Calculated properties

diamond-cubic Ge, yttrium on a lattice site (YGe), at the measured lattice, charge 0, spin 1/2, about C3v symmetry, nucleus: Ge with 3 Ge at 2.41 to 2.61 Å and 1 Y at 2.69 Å, 3.51 Å from the atom with the most spin, mean of 3 alike
functional: hybrid DFT (HSE06)
remark: this charge is never the stable one; probably depends on the cell's size; sensitive to the k-mesh; the isotropic part lacks core polarization
a_iso(⁷³Ge): -21.9 MHz
anisotropic ⁷³Ge hyperfine coupling constant b (A∥ = a + 2b): -3.03 MHz